Calculated properties

beta-Si3N4 (space group P63/m), Bi substituting for Si, 1 in 12 by mBJ (remark: doubtful) -> M_tot per cell 0.500 μB, highest spin magnetic moment among all atomic sites 0.123 μB
Na4BiSb3Se8 (space group R-3m) by DFT-PBE -> atomic volume 26.6 Å³/atom
Ga5PAs4 (space group R3m) by DFT-PBE -> lattice parameter a 4.030 Å, unit-cell edge length c 49.34 Å, ρ 4.876 g cm⁻³, average nearest-neighbor distance 2.454 Å, minimum interatomic distance 2.389 Å
PbCd4Se5 (space group Imm2), (100) surface, 6.6 Å film by DFT-PBE -> surface energy per unit area 0.24 J/m^2